{"formula": "amorphous In-Ga oxide (In:Ga = 1:5)", "case": "O atom (neighbours Ga at 1.87 Å (which has 3 O), Ga at 1.89 Å (5 O), In at 2.03 Å (5 O); 2.7 Å from the defect) at an O vacancy holding two H (charge 0; as two H on metals; the missing O was bonded to 3 Ga; nearest metals Ga at 1.9 Å, Ga at 1.9 Å, Ga at 2.1 Å, Ga at 3.1 Å and Ga at 3.6 Å)", "xc": "LAK on r²SCAN geometries", "remark": "such values missed their lab check; a learned potential made the glass", "¹⁷O quadrupolar coupling constant C_Q [MHz]": 4.39, "quadrupolar asymmetry parameter η_Q": 0.84}